First-principles data

Crystal; Symmetry; Case; Theory; Remark; Result
indium gallium zinc oxide; P2/m; vacancy–Hf complex (V_Ga–Hf_In), cations ordered, In site, first shell of 6 O with mean distance 2.19 Å, m_tot = 1 μB at q = -1 and 0 μB at q = -2; HISS + one-dimensional multiphonon theory with HSE06 coupling; "depends on where the coupling is taken; such values missed their lab check badly, and real capture can be far faster"; direct multiphonon electron capture cross-section at 300 K, charge state -1 9e-18 cm²
wurtzite GaN; P63mc; interstitial Ta, net spin 1 μB at charge +4 and 0 μB at charge +3, in a metastable form at charge +3; DD-r2SCAN + one-dimensional multiphonon theory with HSE06 coupling; "the same atoms are lower as another defect; an unsure charge correction; other routes probably dominate; such values missed their lab check badly, and real capture can be far faster"; direct multiphonon electron capture cross-section at 300 K, charge state +4 5.3e-20 cm²
beta-Ga2O3; C2/m; Br on O's site, on the O site with 3 Ga neighbours at a mean 1.91 Å, net spin 1 μB at charge +2 and 0 μB at charge +1; HISS + one-dimensional multiphonon theory with HSE06 coupling; "one charge is never the lowest (negative U); the carrier changes its orbital on the way; the host also self-traps holes; from an extrapolated curve; the repulsion is overstated; such values missed their lab check badly, and real capture can be far faster"; hole-capture cross section of the +1 charge state at 300 K, direct multiphonon process 3.3e-20 cm²
elemental silicon; -; C–Au complex (Cᵢ–Au_Si), μ_tot(q = +1) = 2 μB, μ_tot(q = 0) = 1 μB; r2SCAN + one-dimensional multiphonon theory with HSE06 coupling; "the same atoms are lower as another defect; the spin is unsure; such values missed their lab check badly, and real capture can be far faster"; hole-capture cross section of the 0 charge state at 300 K, direct multiphonon process 9.4e-15 cm²
m-zirconium(IV) oxide; -; O-site Se, 3-fold Zr-coordinated O site, mean distance 2.09 Å, total magnetic moment 0 μB for q = +2 and 1 μB for q = +1, metastable configuration for q = +2; HSE06 + one-dimensional multiphonon theory; "it has rearranged away from the named sites; one charge is never the lowest (negative U); the host also self-traps holes; depends on where the coupling is taken; such values missed their lab check badly, and real capture can be far faster"; "hole-capture cross section of the +1 charge state at 300 K, direct multiphonon process 1.3e-18 cm²; hole-capture cross section of the +1 charge state at 150 K, direct multiphonon process 8e-20 cm²; hole-capture cross section of the +1 charge state at 450 K, direct multiphonon process 5.7e-18 cm²; direct multiphonon hole capture coefficient at 300 K for the defect in charge state +1 8.1e-12 cm³/s; thermal activation energy of σp near 300 K, hole capture by the defect in charge state +1 0.10 eV"
4H-carborundum; P6₃mc; Cl–Be complex (Cl_C–Be_Si), on the hexagonal site of C and the quasi-cubic site of Si, magnetic moment 0 μB at charge +1 and 1 μB at charge 0, metastable configuration at charge +1; r2SCAN + one-dimensional multiphonon theory with HSE06 coupling; "depends on the cell's size; the carrier changes its orbital on the way; other routes probably dominate; such values missed their lab check badly, and real capture can be far faster"; hole-capture cross section of the 0 charge state at 300 K, direct multiphonon process 6.2e-22 cm²
β-trisilicon tetranitride; P6₃/m; vacancy–C complex (V_N–C_Si), 3-fold Si-coordinated N site, mean distance 1.74 Å, total magnetic moment 1 μB for q = 0 and 0 μB for q = -1, metastable configuration for q = 0; HSE06 + one-dimensional multiphonon theory; such values missed their lab check badly, and real capture can be far faster; "direct multiphonon electron capture cross-section at 300 K, charge state 0 6.1e-18 cm²; direct multiphonon electron capture cross-section at 150 K, charge state 0 6.1e-18 cm²; direct multiphonon electron capture cross-section at 450 K, charge state 0 9.4e-18 cm²; electron capture coefficient Cn at 300 K by direct multiphonon capture, initial charge state 0 8.5e-11 cm³/s; local Arrhenius activation energy of the electron-capture cross-section σn at about 300 K, trap charge 0 before capture 0.02 eV"
rutile SnO2; P42/mnm; vanadium (V, which isn't a vacancy) on Sn's site, net spin 0 μB at charge +1 and 1 μB at charge 0; HISS + one-dimensional multiphonon theory with HSE06 coupling; "other routes probably dominate; such values missed their lab check badly, and real capture can be far faster"; hole-capture cross section of the 0 charge state at 300 K, direct multiphonon process 1.4e-17 cm²
ordered Hf₀.₅Zr₀.₅O₂; Pc; vacancy–Sc complex (V_O–Sc_Hf), O site, 2 Hf + 1 Zr neighbours at a mean 2.11 Å, net moment 1 μB at charge +2 and 0 μB at charge +1; HSE06 + one-dimensional multiphonon theory; "the host also self-traps holes; such values missed their lab check badly, and real capture can be far faster"; "hole-capture cross section of the +1 charge state at 300 K, direct multiphonon process 6.4e-18 cm²; hole-capture cross section of the +1 charge state at 150 K, direct multiphonon process 3.6e-19 cm²; hole-capture cross section of the +1 charge state at 450 K, direct multiphonon process 2.7e-17 cm²; direct multiphonon hole capture coefficient at 300 K for the defect in charge state +1 4.7e-11 cm³/s; thermal activation energy of σp near 300 K, hole capture by the defect in charge state +1 0.10 eV"
anatase TiO2; I41/amd; Cu on Ti's site, net spin 4 μB at charge +1 and 3 μB at charge 0; HSE06 + one-dimensional multiphonon theory; "the same atoms are lower as another defect; from an extrapolated curve; other routes probably dominate; such values missed their lab check badly, and real capture can be far faster"; "direct multiphonon electron capture cross-section at 300 K, charge state +1 4.2e-24 cm²; direct multiphonon electron capture cross-section at 150 K, charge state +1 1e-24 cm²; direct multiphonon electron capture cross-section at 450 K, charge state +1 2.8e-23 cm²; electron capture coefficient Cn at 300 K by direct multiphonon capture, initial charge state +1 5.3e-17 cm³/s; local Arrhenius activation energy of the electron-capture cross-section σn at about 300 K, trap charge +1 before capture 0.10 eV"
tetragonal SrTiO3; I4/mcm; Ag on Ti's site, net spin 2 μB at charge -1 and 1 μB at charge -2; DD-r2SCAN + one-dimensional multiphonon theory with HSE06 coupling; "depends on the cell's size; may include a distortion of the host itself; from an extrapolated curve; depends on where the coupling is taken; such values missed their lab check badly, and real capture can be far faster"; direct multiphonon electron capture cross-section at 300 K, charge state -1 1.4e-17 cm²
alpha-quartz silicon(IV) oxide; -; P–P complex (P_Si–P_Si), net spin moment: 1 μB for charge -1, 0 μB for charge -2, metastable defect configuration for charge -2; HISS + one-dimensional multiphonon theory with HSE06 coupling; "one charge is never the lowest (negative U); it has rearranged away from the named sites; one vibration describes it poorly; the repulsion is overstated; depends on where the coupling is taken; such values missed their lab check badly, and real capture can be far faster"; direct multiphonon electron capture cross-section at 300 K, charge state -1 3.3e-24 cm²